HSE06 run on Ag5Al in Cmmm, (010) surface, 6.0 Å film (remark: doubtful: it includes the strain energy of another functional's geometry) finished: surface energy = 0.9 J/m2
GAM run on CoPd3 (11-20) surface in R-3m, No. 166, 8.1 Å film finished: surface energy = 1.4 J/m2
AM05 run on LaCo2 in P6/mmm, (11-20) surface, 3.9 Å film (remark: doubtful: it includes the strain energy of another functional's geometry) finished: surface energy = 1.8 J/m2
r²SCAN run on PbGeTeO6 (11-20) surface in P312, No. 149, 7.7 Å film finished: surface energy = 1.0 J/m2
r²SCAN run on Mg5Pt6In in Immm, (001) surface, 12.5 Å film finished: surface energy = 1.6 J/m2
Buckingham (force field) run on rutile TiO2 in P42/mnm, (110) surface, 9.8 Å film finished: surface energy = 1.8 J/m2; vs lab value: TiO2 (rutile, P42/mnm): mean surface energy = 2.2 J/m² (anhydrous surface)
WC run on BaZnOS (barium zinc oxysulfide) in Pca2_1, No. 29, (100) slab, 12.5 Å film (remark: doubtful: it includes the strain energy of another functional's geometry) finished: surface energy = 0.5 J/m2
PBEsol run on CaCo2BP (100) surface in I4mm, No. 107, 3.6 Å film finished: surface energy = 2.1 J/m2
HSE06 run on CaRh2GaSi (100) surface in I4mm, No. 107, 6.2 Å film (remark: doubtful: it includes the strain energy of another functional's geometry) finished: surface energy = 1.7 J/m2
GAM run on ordered InTe0.5Se0.5 (11-20) surface in R-3m, No. 166, 4.2 Å film finished: surface energy = 0.1 J/m2
HISS run on SrMg2As2 in P-3m1, (11-20) surface, 4.4 Å film (remark: doubtful: it includes the strain energy of another functional's geometry) finished: surface energy = 0.8 J/m2
WC run on Sc6MoAs2 in P-62m, (10-10) surface, 6.3 Å film (remark: doubtful: it includes the strain energy of another functional's geometry) finished: surface energy = 1.2 J/m2